crystal; case; theory; remark; result
shorted MIM capacitor with a wurtzite AlN(0001) dielectric and W(110) electrodes; monodomain ferroelectric 12 cation layers thick, bcc W strained to be commensurate with it, sharp interfaces; RPBE on r²SCAN+rVV10 geometries; the same calculation in HSE06 missed its lab check; "electron Schottky barrier height with polarization pointing away from the interface 1.73 eV; electron SBH at the interface on the head side of the polarization vector 2.58 eV; p-type Schottky barrier with polarisation pointing away from the interface 2.62 eV; φBp at the interface where P points from the film into the electrode 1.78 eV"
tetragonal (P4mm) BaTiO3(001) sandwiched between SrO-terminated SrRuO3(001) electrodes under short-circuit conditions; film: 17 cation layers, termination: TiO2, electrodes: SrRuO3 (cubic perovskite) strained to the film, model: abrupt single-domain; PBEsol on r²SCAN+rVV10 geometries; "the same calculation in HSE06 missed its lab check; a band edge may be pinned at the Fermi level"; "electron Schottky barrier height with polarization pointing away from the interface 0.82 eV; electron SBH at the interface on the head side of the polarization vector 0.18 eV; p-type Schottky barrier with polarisation pointing away from the interface 0.99 eV; φBp at the interface where P points from the film into the electrode 1.62 eV"
ferroelectric Pca2_1 HfO2(001) film sandwiched between Mo(110) electrodes under short-circuit conditions; 6 cation layers thick, bcc Mo strained to match the film, single domain with abrupt interfaces, polarization relative to cubic fluorite; PBEsol with a finer k-mesh on r²SCAN+rVV10 geometries; "the same calculation in HSE06 missed its lab check; the film is so thin that its interfaces distort its middle"; "electron Schottky barrier height with polarization pointing away from the interface 1.71 eV; electron SBH at the interface on the head side of the polarization vector 1.92 eV; p-type Schottky barrier with polarisation pointing away from the interface 2.72 eV; φBp at the interface where P points from the film into the electrode 2.52 eV"
ferroelectric Pca2_1 Hf0.5Zr0.5O2(111) film sandwiched between Ru(0001) electrodes under short-circuit conditions; tFE = 6 cation layers, ordered cations, hcp-Ru strained to the FE lattice, abrupt monodomain model, P vs. cubic fluorite, 1/2 extra F per outermost cation at the FE/top electrode interface, P_down state; TASK on r²SCAN+rVV10 geometries; the same calculation in HSE06 missed its lab check; "electron Schottky barrier height with polarization pointing away from the interface 2.04 eV; electron SBH at the interface on the head side of the polarization vector 2.43 eV; p-type Schottky barrier with polarisation pointing away from the interface 3.30 eV; φBp at the interface where P points from the film into the electrode 2.91 eV"
shorted MIM capacitor with a wurtzite Al0.67Sc0.33N(0001) dielectric and Pt(111) electrodes; tFE = 8 cation layers, ordered alloy (minority-cation zigzag chains), Pt (fcc) strained to the FE, abrupt interfaces, single domain; RPBE on r²SCAN+rVV10 geometries; the same calculation in HSE06 missed its lab check; "electron Schottky barrier height with polarization pointing away from the interface 1.66 eV; electron SBH at the interface on the head side of the polarization vector 1.98 eV; p-type Schottky barrier with polarisation pointing away from the interface 1.34 eV; φBp at the interface where P points from the film into the electrode 1.02 eV"
ferroelectric orthorhombic (Pca2_1) Hf0.5Zr0.5O2 (001) film sandwiched between short-circuited SrO-terminated SrVO3(001) electrodes; 8 cation planes thick, ordered alloy, cubic perovskite SrVO3 strained to fit the film, abrupt single-domain model, polarization counted from cubic fluorite; LDA on r²SCAN+rVV10 geometries; "the same calculation in HSE06 missed its lab check; the electrode is strained by up to 6.8%; sensitive to spin"; "electron Schottky barrier height with polarization pointing away from the interface 1.44 eV; electron SBH at the interface on the head side of the polarization vector 1.78 eV; p-type Schottky barrier with polarisation pointing away from the interface 2.55 eV; φBp at the interface where P points from the film into the electrode 2.22 eV"
a shorted capacitor of wurtzite Al0.67Sc0.33N (0001) between Al(111) electrodes; 8 cation planes thick, ordered alloy with zigzag chains of the rarer cation, fcc Al strained to fit the film, abrupt single-domain model, with 1 N removed and 1 O added for each outermost cation at its top interface, polarized toward the top interface; PBEsol on r²SCAN+rVV10 geometries; "the same calculation in HSE06 missed its lab check; an electrode reconstructed; carriers spilled into the film in r2SCAN+rVV10, so barriers and fields reflect a pinned band edge, not the interface"; "electron Schottky barrier height with polarization pointing away from the interface 0.51 eV; electron SBH at the interface on the head side of the polarization vector -0.47 eV; p-type Schottky barrier with polarisation pointing away from the interface 2.01 eV; φBp at the interface where P points from the film into the electrode 2.99 eV"
a shorted capacitor of tetragonal (P4mm) KNbO3 (001) between V(001) electrodes; 17 cation planes thick, ending in NbO2, bcc V strained to fit the film, abrupt single-domain model; HSE06 band edges on the r²SCAN+rVV10 line-up; "this method missed its lab check; the electrode is strained by up to 5.8%; sensitive to spin; carriers spilled into the film in r2SCAN+rVV10, so barriers and fields reflect a pinned band edge, not the interface"; "electron Schottky barrier height with polarization pointing away from the interface 0.70 eV; electron SBH at the interface on the head side of the polarization vector -0.04 eV; p-type Schottky barrier with polarisation pointing away from the interface 2.21 eV; φBp at the interface where P points from the film into the electrode 2.94 eV"
ferroelectric orthorhombic (Pca2_1) HfO2 (001) film sandwiched between short-circuited NiO2-terminated LaNiO3(001) electrodes; 8 cation planes thick, cubic perovskite LaNiO3 strained to fit the film, abrupt single-domain model, polarization counted from cubic fluorite; PBEsol on r²SCAN+rVV10 geometries; "the same calculation in HSE06 missed its lab check; the electrode is strained by up to 6.6%; an electrode reconstructed; a band edge is near the Fermi level in r2SCAN+rVV10, so carriers may spill into the film"; "electron Schottky barrier height with polarization pointing away from the interface 4.29 eV; electron SBH at the interface on the head side of the polarization vector 4.07 eV; p-type Schottky barrier with polarisation pointing away from the interface 0.08 eV; φBp at the interface where P points from the film into the electrode 0.30 eV"
short-circuited TiB2(0001)/AlN(0001)/TiB2(0001) capacitor with a wurtzite film and Ti-terminated electrodes; film thickness 8 cation planes, AlB2-structured TiB2 strained in-plane to match the film, atomically sharp interfaces, single-domain state; PBEsol with a finer k-mesh on r²SCAN+rVV10 geometries; the same calculation in HSE06 missed its lab check; "electron Schottky barrier height with polarization pointing away from the interface 0.37 eV; electron SBH at the interface on the head side of the polarization vector 2.25 eV; p-type Schottky barrier with polarisation pointing away from the interface 3.90 eV; φBp at the interface where P points from the film into the electrode 2.02 eV"
ferroelectric orthorhombic (Pca2_1) Hf0.5Zr0.5O2(111) sandwiched between short-circuited Mo(111) electrodes; tFE = 6 cation layers, cation-ordered, Mo (bcc) strained to the FE, abrupt interfaces, single domain, P referenced to Fm-3m fluorite; RPBE on r²SCAN+rVV10 geometries; "the same calculation in HSE06 missed its lab check; the electrode is strained by up to 7.2%"; "electron Schottky barrier height with polarization pointing away from the interface 0.79 eV; electron SBH at the interface on the head side of the polarization vector 1.05 eV; p-type Schottky barrier with polarisation pointing away from the interface 3.37 eV; φBp at the interface where P points from the film into the electrode 3.10 eV"
FE BaTiO3 (tetragonal, P4mm, (001) orientation) contacted on both sides by TiC(001) electrodes shorted together; 17 cation planes thick, ending in BaO, rock-salt TiC strained to fit the film, abrupt single-domain model; PBEsol with a finer k-mesh on r²SCAN+rVV10 geometries; "the same calculation in HSE06 missed its lab check; the electrode is strained by up to 8.2%; carriers spilled into the film in r2SCAN+rVV10, so barriers and fields reflect a pinned band edge, not the interface"; "electron Schottky barrier height with polarization pointing away from the interface -0.12 eV; electron SBH at the interface on the head side of the polarization vector 0.07 eV; p-type Schottky barrier with polarisation pointing away from the interface 1.95 eV; φBp at the interface where P points from the film into the electrode 1.77 eV"
shorted MIM capacitor with a wurtzite Al0.67Sc0.33N(0001) dielectric and Ta(110) electrodes; 8 cation planes thick, ordered alloy with zigzag chains of the rarer cation, bcc Ta strained to fit the film, single domain; RPBE on r²SCAN+rVV10 geometries; "the same calculation in HSE06 missed its lab check; the electrode is strained by up to 5.2%; an interface reacted"; "electron Schottky barrier height with polarization pointing away from the interface 0.76 eV; electron SBH at the interface on the head side of the polarization vector 0.84 eV; p-type Schottky barrier with polarisation pointing away from the interface 2.21 eV; φBp at the interface where P points from the film into the electrode 2.13 eV"
FE BaTiO3 (tetragonal, P4mm, (001) orientation) contacted on both sides by TiN(001) electrodes shorted together; 16 cation planes thick, ending in TiO2 below and BaO above, rock-salt TiN strained to fit the film, abrupt single-domain model, polarized toward the top interface; spin-polarized r²SCAN+rVV10 on geometries relaxed without spin; "the same calculation in HSE06 missed its lab check; the electrode is strained by up to 6.1%; carriers spilled into the film in r2SCAN+rVV10, so barriers and fields reflect a pinned band edge, not the interface"; "electron Schottky barrier height with polarization pointing away from the interface -0.02 eV; electron SBH at the interface on the head side of the polarization vector -0.21 eV; p-type Schottky barrier with polarisation pointing away from the interface 2.24 eV; φBp at the interface where P points from the film into the electrode 2.43 eV"
tetragonal (P4mm) PbTiO3(001) sandwiched between short-circuited Pt(001) electrodes; 17 cation planes thick, ending in PbO, fcc Pt strained to fit the film, abrupt single-domain model; PBEsol with a finer k-mesh on r²SCAN+rVV10 geometries; the same calculation in HSE06 missed its lab check; "electron Schottky barrier height with polarization pointing away from the interface 1.14 eV; electron SBH at the interface on the head side of the polarization vector 0.75 eV; p-type Schottky barrier with polarisation pointing away from the interface 0.56 eV; φBp at the interface where P points from the film into the electrode 0.95 eV"
ferroelectric Pca2_1 Hf0.5Zr0.5O2(001) film sandwiched between W(110) electrodes under short-circuit conditions; 8 cation planes thick, ordered alloy, bcc W strained to fit the film, abrupt single-domain model, polarization counted from cubic fluorite, with 1 O removed for each outermost cation at its top interface, polarized away from the top interface; TASK on r²SCAN+rVV10 geometries; the same calculation in HSE06 missed its lab check; "electron Schottky barrier height with polarization pointing away from the interface 1.83 eV; electron SBH at the interface on the head side of the polarization vector 2.30 eV; p-type Schottky barrier with polarisation pointing away from the interface 3.53 eV; φBp at the interface where P points from the film into the electrode 3.06 eV"
a shorted capacitor of polar (Pca21) HfO2 (001) between CoAl(110) electrodes; 8 cation planes thick, CsCl-type CoAl strained to fit the film, abrupt single-domain model, polarization counted from cubic fluorite; HSE06 band edges on the r²SCAN+rVV10 line-up; "this method missed its lab check; the electrode is strained by up to 7.3%"; "electron Schottky barrier height with polarization pointing away from the interface 2.16 eV; electron SBH at the interface on the head side of the polarization vector 3.10 eV; p-type Schottky barrier with polarisation pointing away from the interface 4.05 eV; φBp at the interface where P points from the film into the electrode 3.11 eV"
zero-bias junction of FE Hf0.5Zr0.5O2(111) (Pca2_1) with Mo-terminated MoN(0001) on both sides; idealized single-domain stack with sharp interfaces, ordered alloy film of 6 cation planes, its in-plane lattice imposed on MoN (NiAs prototype), polarization taken as the change from cubic fluorite; LDA on r²SCAN+rVV10 geometries; "the same calculation in HSE06 missed its lab check; the electrode is strained by up to 5.4%"; "electron Schottky barrier height with polarization pointing away from the interface 1.16 eV; electron SBH at the interface on the head side of the polarization vector 0.92 eV; p-type Schottky barrier with polarisation pointing away from the interface 2.81 eV; φBp at the interface where P points from the film into the electrode 3.05 eV"
polar Pca2_1 HfO2(001) slab between two IrAl(110) electrodes held at the same potential; sharp-interface monodomain model, 8 cation planes, IrAl (CsCl prototype) strained to the film's in-plane cell, cubic fluorite reference for P; PBEsol with a finer k-mesh on r²SCAN+rVV10 geometries; "the same calculation in HSE06 missed its lab check; sensitive to the k-mesh"; "electron Schottky barrier height with polarization pointing away from the interface 2.25 eV; electron SBH at the interface on the head side of the polarization vector 2.19 eV; p-type Schottky barrier with polarisation pointing away from the interface 2.14 eV; φBp at the interface where P points from the film into the electrode 2.21 eV"
shorted capacitor of monoclinic (P21/c) ZrO2 (001) between Si-ended CoSi2(001) electrodes; 8 cation planes thick, clamped to the polar phase's lattice, twofold axis a along the polar phase's long axis, fluorite-type CoSi2 strained to fit the film, abrupt single-domain model; PBEsol with a finer k-mesh on r²SCAN+rVV10 geometries; the same calculation in HSE06 missed its lab check; "average electron Schottky barrier of the top and bottom interfaces 0.47 eV; hole barrier height averaged over both interfaces 3.22 eV"
tetragonal (P4mm) BaTiO3(001) sandwiched between short-circuited Pt(001) electrodes; 9 cation planes thick, ending in BaO, fcc Pt strained to fit the film, abrupt single-domain model; PBEsol with a finer k-mesh on r²SCAN+rVV10 geometries; "the same calculation in HSE06 missed its lab check; the film is so thin that its interfaces distort its middle"; "electron Schottky barrier height with polarization pointing away from the interface 0.48 eV; electron SBH at the interface on the head side of the polarization vector 0.74 eV; p-type Schottky barrier with polarisation pointing away from the interface 1.36 eV; φBp at the interface where P points from the film into the electrode 1.10 eV"
capacitor stack at 0 V (film: wurtzite GaN (0001), both electrodes: Ti (0001)); 8 cation planes thick, hcp Ti strained to fit the film, single domain; PBEsol on r²SCAN+rVV10 geometries; "the same calculation in HSE06 missed its lab check; an electrode reconstructed; an interface reacted; carriers spilled into the film in r2SCAN+rVV10, so barriers and fields reflect a pinned band edge, not the interface; in GaN, electron barriers came out too high and hole barriers too low"; "electron Schottky barrier height with polarization pointing away from the interface -0.18 eV; electron SBH at the interface on the head side of the polarization vector 0.99 eV; p-type Schottky barrier with polarisation pointing away from the interface 2.06 eV; φBp at the interface where P points from the film into the electrode 0.89 eV"
zero-bias junction of FE ZrO2(001) (Pca2_1) with Ta-terminated TaC(111) on both sides; d = 8 cation planes, B1-phase TaC strained to be commensurate with the film, one domain, abrupt junctions, P referred to the cubic fluorite parent phase; spin-polarized r²SCAN+rVV10 on geometries relaxed without spin; the same calculation in HSE06 missed its lab check; "electron Schottky barrier height with polarization pointing away from the interface 0.91 eV; electron SBH at the interface on the head side of the polarization vector 1.51 eV; p-type Schottky barrier with polarisation pointing away from the interface 3.52 eV; φBp at the interface where P points from the film into the electrode 2.92 eV"
a shorted capacitor of tetragonal (P4mm) PbTiO3 (001) between Pd(001) electrodes; 16 cation planes thick, ending in TiO2 below and PbO above, fcc Pd strained to fit the film, abrupt single-domain model, polarized away from the top interface; r²SCAN+rVV10; "the same calculation in HSE06 missed its lab check; carriers spilled into the film in r2SCAN+rVV10, so barriers and fields reflect a pinned band edge, not the interface"; "electron Schottky barrier height with polarization pointing away from the interface 1.42 eV; electron SBH at the interface on the head side of the polarization vector 0.00 eV; p-type Schottky barrier with polarisation pointing away from the interface 0.52 eV; φBp at the interface where P points from the film into the electrode 1.94 eV"